Task: estimate the RPBE//rev-vdW-DF2 result for HCOOH* dissociation to CHOH* and O* on Ru(0001) with 1.9 preadsorbed methylcyclopentadienyl groups per nm² (1.59 nm² cell).
Answer: Ea from the adsorbed reactant 0.95 eV

Q: What does rev-vdW-DF2 give for the reaction Rh(MeCp)(chd)* → Rh(cyclo[CH2CHCHCHCHCH])(MeCp)* + H* on Rh(211) precovered with 7.9 NH per nm² (1.78 nm² cell, chd: 1,3-cyclohexadiene) (remark: this method missed its lab check on clean surfaces' barriers; the barrier may be too low, as DFT didn't follow the whole path)?
A: The Ea from the adsorbed reactant is 1.95 eV and the apparent activation barrier, referenced to the gas-phase reactant is 0.95 eV.

Q: What does RPBE//rev-vdW-DF2 give for the surface reaction CoH(PF₃)₄* → Co(PF₃)₄* + H* over Si-terminated CoSi₂(111) with a preadsorbed H density of 8.1 per nm² (1.49 nm² cell) (remark: the layer has a lower arrangement that the search missed; the reactant is unbound in this method, so this means little)?
A: The Ea from the adsorbed reactant is 0.64 eV.

Task: estimate the rev-vdW-DF2 result for the reaction Ru(dmbd)(CO)3* → Ru(CO)3* + dmbd* on Al-terminated RuAl(100) precovered with 16.1 H per nm² (1.61 nm² cell, dmbd: 2,3-dimethylbutadiene) (remark: this method missed its lab check on clean surfaces' barriers; DFT didn't follow the whole path).
Answer: Ea from the adsorbed reactant 0.30 eV and apparent activation barrier, referenced to the gas-phase reactant -2.07 eV

Q: What does rev-vdW-DF2 give for the reaction CH3CCHCCH3* → CH3CCHCCH2* + H* on Al-terminated NiAl(100) (remark: this method missed its lab check)?
A: The Ea from the adsorbed reactant is 1.20 eV.

Q: What does r2SCAN+rVV10//rev-vdW-DF2 give for TiI₄(ads) → TiI₃(ads) + I(ads) on Al₃Ti(110) (Al termination, H precoverage 17.1 nm⁻²) (1.4 nm² cell) (remark: the same calculation in rev-vdW-DF2 missed its lab check on clean surfaces' barriers; the surface itself rearranges; the layer rearranges into a higher form than its reference, and a lower one may exist; an adsorbed state may be short-lived; it may split as it lands; the search may have missed a lower arrangement of the layer)?
A: The Ea from the adsorbed reactant is 0.00 eV.

Task: estimate the r2SCAN+rVV10//rev-vdW-DF2 result for the reaction SiHCl3* → SiCl3* + H* on Si-terminated Mo3Si(110) precovered with 5.9 I per nm² (1.35 nm² cell) (remark: the same calculation in rev-vdW-DF2 missed its lab check on clean surfaces' barriers; the barrier may be too high, as the path starts above the reactants' lowest state; the layer rearranges into a higher form than its reference, and a lower one may exist).
Answer: Ea from the adsorbed reactant 1.78 eV and apparent activation barrier, referenced to the gas-phase reactant 1.45 eV

Task: estimate the rev-vdW-DF2 result for SiI₃OCH(CH₃)₂* → CH₃CH(CH₃)O* + SiI₃* on TiSi₂(021) (C49, Si-term., a < c < b) (remark: this method missed its lab check; only an estimate, as no saddle converged; further bonds break past the saddle).
Answer: Ea from the adsorbed reactant 0.15 eV and apparent activation barrier, referenced to the gas-phase reactant -0.66 eV

Q: What does rev-vdW-DF2 give for the reaction RhCl(CO)2* → RhCl(CO)* + CO* on Si-terminated MnP-type RhSi(011) (axes b < a < c) precovered with 7.6 I per nm² (1.58 nm² cell) (remark: this method missed its lab check on clean surfaces' barriers; the layer rearranges into a higher form than its reference, and a lower one may exist)?
A: The Ea from the adsorbed reactant is 1.08 eV and the apparent activation barrier, referenced to the gas-phase reactant is -0.23 eV.

Task: estimate the RPBE//rev-vdW-DF2 result for CH₃CH₂OH* → CH₃CH₂O* + H* on EtCp-precovered Ir(111) (1.9 EtCp/nm²) (1.61 nm² cell).
Answer: Ea from the adsorbed reactant 1.14 eV and reverse activation barrier from the separately adsorbed products 0.76 eV

Task: estimate the RPBE//rev-vdW-DF2 result for the bond-breaking step Al(CH₃)₂Cl* → Al(CH₃)Cl* + CH₃* on the Al/Cu-terminated (101) slab of θ-CuAl₂.
Answer: Ea from the adsorbed reactant 0.49 eV and apparent activation barrier, referenced to the gas-phase reactant 0.02 eV

Q: What does optB88-vdW//rev-vdW-DF2 give for the reaction HfCp2* → Hf(Cp)* + (Cp)* on Si-terminated HfSi(210) (axes b < c < a) (remark: the same calculation in rev-vdW-DF2 missed its lab check; DFT didn't follow the whole path)?
A: The Ea from the adsorbed reactant is 0.59 eV.